| formula | space group | functional | result |
|---|---|---|---|
| tetragonal Au5Sb4 | I4/m | r2SCAN+rVV10 | Au 5d contribution to N(EF) in states per eV per Au atom 0.13; Sb 5s contribution to N(EF) in states per eV per Sb atom 0.047; Sb 5p contribution to N(EF) in states per eV per Sb atom 0.70 |
| tetragonal BaPd4SnAs2 | P4/mmm | DFT-r2SCAN | Ba 5d contribution to N(EF) in states per eV per Ba atom 0.31; Pd 4d contribution to N(EF) in states per eV per Pd atom 0.37; Sn 5s contribution to N(EF) in states per eV per Sn atom 0.064; Sn 5p contribution to N(EF) in states per eV per Sn atom 0.52; As 4s contribution to N(EF) in states per eV per As atom 0.054; As 4p contribution to N(EF) in states per eV per As atom 0.51 |
| monoclinic Ca2ZnIn3 | Cm | DFT-r2SCAN | Ca 3d contribution to N(EF) in states per eV per Ca atom 0.32; Zn 3d contribution to N(EF) in states per eV per Zn atom 0.009; In 5s contribution to N(EF) in states per eV per In atom 0.039; In 5p contribution to N(EF) in states per eV per In atom 0.34 |
| Bi2FeF11 | Ibam | r2SCAN+U | Bi 6s contribution to N(EF) in states per eV per Bi atom 0.29; Bi 6p contribution to N(EF) in states per eV per Bi atom 0.025; Fe 3d contribution to N(EF) in states per eV per Fe atom 0.098; F 2p contribution to N(EF) in states per eV per F atom 0.095 |
| Cu3Rh3S8 | R-3m | DFT-r2SCAN | Cu 3d contribution to N(EF) in states per eV per Cu atom 0.71; Rh 4d contribution to N(EF) in states per eV per Rh atom 0.82; S 3p contribution to N(EF) in states per eV per S atom 0.91 |
| tetragonal TaMn3Ni12 | P4/mmm | DFT-r2SCAN | Ta 5d contribution to N(EF) in states per eV per Ta atom 0.44; Mn 3d contribution to N(EF) in states per eV per Mn atom 0.23; Ni 3d contribution to N(EF) in states per eV per Ni atom 0.52 |
| orthorhombic CoAs2 | Pnnm | DFT-r2SCAN | Co 3d contribution to N(EF) in states per eV per Co atom 0.48; As 4s contribution to N(EF) in states per eV per As atom 0.015; As 4p contribution to N(EF) in states per eV per As atom 0.16 |
| NdPdAs | P63/mmc | DFT-r2SCAN | Nd 5d contribution to N(EF) in states per eV per Nd atom 0.57; Pd 4d contribution to N(EF) in states per eV per Pd atom 0.064; As 4s contribution to N(EF) in states per eV per As atom 0.006; As 4p contribution to N(EF) in states per eV per As atom 0.084 |
| cubic MnNi4Pd | F-43m | DFT-r2SCAN | Mn 3d contribution to N(EF) in states per eV per Mn atom 0.24; Ni 3d contribution to N(EF) in states per eV per Ni atom 0.99; Pd 4d contribution to N(EF) in states per eV per Pd atom 0.58 |
| rhombohedral Sc2N | R-3m | DFT-r2SCAN | Sc 3d contribution to N(EF) in states per eV per Sc atom 0.64; N 2p contribution to N(EF) in states per eV per N atom 0.027 |
| rhombohedral CsNpI6 | R-3m | r2SCAN+U | Np 6d contribution to N(EF) in states per eV per Np atom 0.035; Np 5f contribution to N(EF) in states per eV per Np atom 0.14; I 5p contribution to N(EF) in states per eV per I atom 0.54 |
| orthorhombic Mn3GeC | Cmcm | DFT-r2SCAN | Mn 3d contribution to N(EF) in states per eV per Mn atom 0.48; Ge 4s contribution to N(EF) in states per eV per Ge atom 0.034; Ge 4p contribution to N(EF) in states per eV per Ge atom 0.17; C 2p contribution to N(EF) in states per eV per C atom 0.10 |
| orthorhombic HfTa3B4 | Pmm2 | DFT-r2SCAN | Hf 5d contribution to N(EF) in states per eV per Hf atom 0.28; Ta 5d contribution to N(EF) in states per eV per Ta atom 0.37; B 2p contribution to N(EF) in states per eV per B atom 0.045 |
| orthorhombic SrGa2Al4 | Cmmm | DFT-r2SCAN | Sr 4d contribution to N(EF) in states per eV per Sr atom 0.33; Ga 4s contribution to N(EF) in states per eV per Ga atom 0.053; Ga 4p contribution to N(EF) in states per eV per Ga atom 0.34; Al 3p contribution to N(EF) in states per eV per Al atom 0.23 |
| tetragonal LaPt2Zn9 | I4_1/amd | DFT-r2SCAN | La 5d contribution to N(EF) in states per eV per La atom 1.07; La 4f contribution to N(EF) in states per eV per La atom 0.16; Pt 5d contribution to N(EF) in states per eV per Pt atom 0.29; Zn 3d contribution to N(EF) in states per eV per Zn atom 0.010 |
| rhombohedral Sn2AsTe | R-3m | r2SCAN+rVV10 | Sn 5s contribution to N(EF) in states per eV per Sn atom 0.23; Sn 5p contribution to N(EF) in states per eV per Sn atom 0.23; As 4s contribution to N(EF) in states per eV per As atom 0.029; As 4p contribution to N(EF) in states per eV per As atom 0.59; Te 5s contribution to N(EF) in states per eV per Te atom 0.018; Te 5p contribution to N(EF) in states per eV per Te atom 0.57 |
| tetragonal Hf2ZrIn | I4/mmm | DFT-r2SCAN | Hf 5d contribution to N(EF) in states per eV per Hf atom 0.96; Zr 4d contribution to N(EF) in states per eV per Zr atom 0.62; In 5s contribution to N(EF) in states per eV per In atom 0.054; In 5p contribution to N(EF) in states per eV per In atom 0.48 |
| monoclinic Sr2AuSi | P2_1/m | DFT-r2SCAN | Sr 4d contribution to N(EF) in states per eV per Sr atom 0.50; Au 5d contribution to N(EF) in states per eV per Au atom 0.064; Si 3p contribution to N(EF) in states per eV per Si atom 0.55 |
| tetragonal La2Rh3PdSb4 | P-4m2 | DFT-r2SCAN | La 5d contribution to N(EF) in states per eV per La atom 0.64; La 4f contribution to N(EF) in states per eV per La atom 0.12; Rh 4d contribution to N(EF) in states per eV per Rh atom 0.65; Pd 4d contribution to N(EF) in states per eV per Pd atom 0.32; Sb 5s contribution to N(EF) in states per eV per Sb atom 0.073; Sb 5p contribution to N(EF) in states per eV per Sb atom 0.34 |
| La5CoGe2 | Pbam | DFT-r2SCAN | La 5d contribution to N(EF) in states per eV per La atom 0.62; La 4f contribution to N(EF) in states per eV per La atom 0.064; Co 3d contribution to N(EF) in states per eV per Co atom 0.22; Ge 4s contribution to N(EF) in states per eV per Ge atom 0.006; Ge 4p contribution to N(EF) in states per eV per Ge atom 0.17 |
| K2IrBr6 | Fm-3m | r2SCAN+rVV10 | Ir 5d contribution to N(EF) in states per eV per Ir atom 2.42; Br 4p contribution to N(EF) in states per eV per Br atom 0.36 |
| tetragonal La2Pd4Sb3As | P-4m2 | DFT-r2SCAN | As 4p contribution to N(EF) in states per eV per As atom 0.28 |
| Zr2MoB6 | P6/mmm | DFT-r2SCAN | Zr 4d contribution to N(EF) in states per eV per Zr atom 0.43; Mo 4d contribution to N(EF) in states per eV per Mo atom 1.11; B 2p contribution to N(EF) in states per eV per B atom 0.092 |
| orthorhombic CaCuIn | Pnma | DFT-r2SCAN | Ca 3d contribution to N(EF) in states per eV per Ca atom 0.31; Cu 3d contribution to N(EF) in states per eV per Cu atom 0.067; In 5s contribution to N(EF) in states per eV per In atom 0.037; In 5p contribution to N(EF) in states per eV per In atom 0.52 |